r²SCAN run on GeO2 (space group Pbca) finished: strong-absorption onset (α = 10 μm⁻¹) = 5.082 eV, R(589 nm) = 10.95 %, refractive index at a wavelength of 589 nm = 1.989, k at 589 nm = 0.000, refractive index at a wavelength of 193 nm = 2.228, k at 193 nm = 0.394; vs observed: GeO2 (crystalline, 4-coordinated Ge, P3121): refractive index 1.708 (at 589 nm, mean over crystal directions if anisotropic)
r2SCAN+D3(BJ) run on Sb4Se2S3 (space group C2/c) finished: strong-absorption onset (α = 10 μm⁻¹) = 1.592 eV, R(589 nm) = 38.18 %, refractive index at a wavelength of 589 nm = 3.856, refractive index at a wavelength of 193 nm = 1.408, k at 193 nm = 1.820
LDA run on K2Au2HfTe4 (space group C222) finished: strong-absorption onset (α = 10 μm⁻¹) = 1.523 eV, R(589 nm) = 38.26 %, refractive index at a wavelength of 589 nm = 3.397, k at 589 nm = 1.636, refractive index at a wavelength of 193 nm = 1.560, k at 193 nm = 1.906
mTASK run on Mg2C3 (space group Pnnm), at 12 GPa finished: strong-absorption onset (α = 10 μm⁻¹) = 4.058 eV, R(589 nm) = 16.31 %, refractive index at a wavelength of 589 nm = 2.355, k at 589 nm = 0.000, refractive index at a wavelength of 193 nm = 1.738, k at 193 nm = 1.768
QSGW run on CaBi2ZrO6 (space group R3) finished: strong-absorption onset (α = 10 μm⁻¹) = 5.256 eV, R(589 nm) = 13.74 %, refractive index at a wavelength of 589 nm = 2.178, k at 589 nm = 0.000, refractive index at a wavelength of 193 nm = 2.834, k at 193 nm = 0.709
GGA-PBEsol run on Sr2SnO4 (space group P4_2/ncm), +0.5% uniaxial strain along [001] finished: strong-absorption onset (α = 10 μm⁻¹) = 4.036 eV, R(589 nm) = 12.58 %, refractive index at a wavelength of 589 nm = 2.099, k at 589 nm = 0.000, refractive index at a wavelength of 193 nm = 2.276, k at 193 nm = 0.945
HSE run on Fr2TeCl6 (space group Fm-3m), +2.4% biaxial strain in the (110) plane, other dimensions held finished: strong-absorption onset (α = 10 μm⁻¹) = 3.830 eV, R(589 nm) = 9.595 %, refractive index at a wavelength of 589 nm = 1.898, k at 589 nm = 0.000, refractive index at a wavelength of 193 nm = 2.126, k at 193 nm = 1.441
SCAN run on Pb5Sn2S7 (space group C2/m), at 2 GPa finished: strong-absorption onset (α = 10 μm⁻¹) = 1.416 eV, R(589 nm) = 46.98 %, refractive index at a wavelength of 589 nm = 4.849, k at 589 nm = 1.541, refractive index at a wavelength of 193 nm = 0.808, k at 193 nm = 1.761
LDA run on HCl3 (space group P2_1/m) finished: strong-absorption onset (α = 10 μm⁻¹) = 2.702 eV, R(589 nm) = 16.34 %, refractive index at a wavelength of 589 nm = 2.351, k at 589 nm = 0.106, refractive index at a wavelength of 193 nm = 2.429, k at 193 nm = 0.406
r²SCAN run on KNbO3 (space group Pm-3m), +1% uniaxial strain along [001] finished: strong-absorption onset (α = 10 μm⁻¹) = 2.788 eV, R(589 nm) = 20.32 %, refractive index at a wavelength of 589 nm = 2.642, k at 589 nm = 0.000, refractive index at a wavelength of 193 nm = 1.570; vs observed: unstrained KNbO3 (Amm2): refractive index 2.3
PBEsol0 run on Sc2In2N3F3 (space group C2) finished: strong-absorption onset (α = 10 μm⁻¹) = 4.212 eV, R(589 nm) = 13.66 %, refractive index at a wavelength of 589 nm = 2.173, k at 589 nm = 0.000, refractive index at a wavelength of 193 nm = 2.323, k at 193 nm = 1.185
HLE17 run on AsF3 (space group Ama2) finished: strong-absorption onset (α = 10 μm⁻¹) = 6.624 eV, R(589 nm) = 3.789 %, refractive index at a wavelength of 589 nm = 1.483, k at 589 nm = 0.000, refractive index at a wavelength of 193 nm = 2.004, k at 193 nm = 0.005
HSE run on MoO3-II (space group P21/m), -1.5% biaxial strain in the (001) plane, other dimensions held finished: strong-absorption onset (α = 10 μm⁻¹) = 4.201 eV, R(589 nm) = 17.90 %, refractive index at a wavelength of 589 nm = 2.467, k at 589 nm = 0.000, refractive index at a wavelength of 193 nm = 1.921, k at 193 nm = 1.761; vs observed: unstrained MoO3 (Pnma): refractive index 2.3
SOGGA11-X run on cubic SrTiO3 (space group Pm-3m), +4.5% shear strain between [001] and [110] finished: strong-absorption onset (α = 10 μm⁻¹) = 6.012 eV, R(589 nm) = 12.03 %, refractive index at a wavelength of 589 nm = 2.062, k at 589 nm = 0.000, refractive index at a wavelength of 193 nm = 2.818, k at 193 nm = 0.440; vs observed: unstrained SrTiO3 (Pm-3m): refractive index 2.409 (single crystal, at 589 nm)
GGA-PBEsol run on TiZrO4 (space group C2/m), +3% uniaxial strain along [001], other dimensions held finished: strong-absorption onset (α = 10 μm⁻¹) = 3.424 eV, R(589 nm) = 18.00 %, refractive index at a wavelength of 589 nm = 2.474, k at 589 nm = 0.000, refractive index at a wavelength of 193 nm = 2.008, k at 193 nm = 1.093; vs observed: TiZrO4 (Pbcn): refractive index 2.2 (film, at 500 nm)
LDA run on In2Te3 (space group I4_1md) finished: strong-absorption onset (α = 10 μm⁻¹) = 2.016 eV, R(589 nm) = 32.84 %, refractive index at a wavelength of 589 nm = 3.590, k at 589 nm = 0.562, refractive index at a wavelength of 193 nm = 1.175, k at 193 nm = 2.014
r²SCAN run on Sr2SH2 (space group P-3m1), +6.75% shear strain between [1-100] and [0001] finished: strong-absorption onset (α = 10 μm⁻¹) = 3.607 eV, R(589 nm) = 12.52 %, refractive index at a wavelength of 589 nm = 2.095, k at 589 nm = 0.000, refractive index at a wavelength of 193 nm = 2.154, k at 193 nm = 1.170
TASK run on Ga2Al4P5As (space group P3m1), -4.5% biaxial strain in the (0001) plane finished: strong-absorption onset (α = 10 μm⁻¹) = 4.141 eV, R(589 nm) = 22.69 %, refractive index at a wavelength of 589 nm = 2.819, k at 589 nm = 0.000, refractive index at a wavelength of 193 nm = 2.462, k at 193 nm = 3.100
GGA-PBEsol run on Bi2PS2 (space group C2/m) finished: strong-absorption onset (α = 10 μm⁻¹) = 1.261 eV, R(589 nm) = 50.18 %, refractive index at a wavelength of 589 nm = 5.310, k at 589 nm = 1.679, refractive index at a wavelength of 193 nm = 0.976, k at 193 nm = 2.115
HSE run on LuScC3N6 (space group R3) finished: strong-absorption onset (α = 10 μm⁻¹) = 4.645 eV, R(589 nm) = 10.81 %, refractive index at a wavelength of 589 nm = 1.980, k at 589 nm = 0.000, refractive index at a wavelength of 193 nm = 2.053, k at 193 nm = 1.027
GGA-PBEsol run on BaZrO3 (space group I4/mcm), +2.25% shear strain between [100] and [001] finished: strong-absorption onset (α = 10 μm⁻¹) = 4.066 eV, R(589 nm) = 16.06 %, refractive index at a wavelength of 589 nm = 2.338, k at 589 nm = 0.000, refractive index at a wavelength of 193 nm = 2.243, k at 193 nm = 1.735
GGA-PBEsol run on Cu2B2S3Se (space group Pc), +3% uniaxial strain along [100], other dimensions held finished: strong-absorption onset (α = 10 μm⁻¹) = 2.657 eV, R(589 nm) = 31.30 %, refractive index at a wavelength of 589 nm = 3.539, k at 589 nm = 0.037, refractive index at a wavelength of 193 nm = 2.751, k at 193 nm = 1.717
sX-LDA run on CuBSSe (space group Cc), +0.8% biaxial strain in the (100) plane finished: strong-absorption onset (α = 10 μm⁻¹) = 3.584 eV, R(589 nm) = 24.24 %, refractive index at a wavelength of 589 nm = 2.939, k at 589 nm = 0.000, refractive index at a wavelength of 193 nm = 2.196, k at 193 nm = 1.279
HSE12+SOC run on Kr (space group Fm-3m) finished: strong-absorption onset (α = 10 μm⁻¹) = 9.341 eV, R(589 nm) = 3.075 %, refractive index at a wavelength of 589 nm = 1.425, k at 589 nm = 0.000, refractive index at a wavelength of 193 nm = 1.514, k at 193 nm = 0.000; vs observed: Kr (solid, Fm-3m): refractive index 1.367 (at 589 nm, 67 K)